[vdW-DF2] V3SiC (space group Cmcm, no. 63): density of states within about 0.2 eV of the Fermi level = 0.627 states/eV per atom
[r2SCAN+D3(BJ)] Sc2Se3 (scandium(III) selenide) (space group P-3m1, no. 164): hole mass (harmonic mean over directions) = 0.689 m_e